Calculated properties

Compound & Symmetry & Case & Theory & Remark & Result & experimental value \\
\hline
Hf3S4Se2 & - & sheet, -0.75% biaxial strain in its plane & GLLB-SC & doubtful & mean electron mass 0.43 electron masses & - \\
ScInN2 & R-3m & - & PBE & - & energy of formation -0.96 eV per atom & - \\
ReMoO6 & P4mm & - & PBEsol & doubtful & lowest optical phonon at the zone centre (negative if imaginary) 53.29 cm⁻¹ & - \\
Si4Ge3C & P-43m & under biaxial strain of +3% in the (111) plane & r²SCAN & - & density of states within about 0.2 eV of the Fermi level 0.047 states/eV per atom & - \\
CaH2O2 & - & sheet & revPBE+D3(BJ) & - & ionization potential 4.85 eV & - \\
GeSi13 & Cm & ε_biax = -4.5% in the (001) plane, all other strains zero & PBEsol & - & energy relative to the unstrained cell 62.94 meV/atom; mean in-plane stress, positive in tension -12.04 GPa & - \\
Zr3TiC4 & Pm-3m & - & r²SCAN & - & density 6.166 g/cm³; mean distance to the nearest neighbour 2.317 Å; lattice constant a 4.634 Å; mean distance from the Ti site to its 6 nearest neighbours 2.317 Å & - \\
RhCu3Al8 & C2 & - & MACE-MPA-0 (machine-learned potential) & without LO-TO splitting & top optical phonon 335 cm⁻¹ & - \\
GaVCSn & P3m1 & - & revPBE & - & density of states within about 0.2 eV of the Fermi level 0.564 states/eV per atom; mean Fermi velocity 2.922 10⁵ m/s; spin polarisation near the Fermi level 24.38 %; largest spin moment on one atom 0.415 μB & - \\
ScNbB4 & P6/mmm & - & PET-OMAD-S (machine-learned potential) & without LO-TO splitting & top optical phonon 786 cm⁻¹ & - \\
Pt3SSe3Te2 & P3m1 & under biaxial strain of +0.5% in the (0001) plane & PBE & doubtful & density of states within about 0.2 eV of the Fermi level 0.293 states/eV per atom & - \\
orthorhombic tridymite (SiO2) & C2221 & - & PBE & - & calculated band gap 5.53 eV & SiO2 (amorphous): band gap 8.9 eV (approximate) \\